Ta$_{2}$Mo$_{2}$C$_{3}$ (tantalum molybdenum carbide) (C2/m, no. 12), dilute Cd solute by r2SCAN -> enthalpy of solution of Cd substituting for Mo 2.70 eV, solution energy of Cd on the Mo site at saturation 2.70 eV, misfit volume of substitutional cadmium on the molybdenum sublattice 4.4 Å^3
ZnSnNb2O8 (C2/c) by r2SCAN -> calculated density 6.02 g/cm^3, atomization energy per atom 5.81 eV/atom